DFT results

At the r2SCAN+rVV10 level, germanium diphosphide [Pbam, No. 55] shows a mean Bader charge (Ge) of 0.66 e and a mean Bader charge (P) of -0.33 e.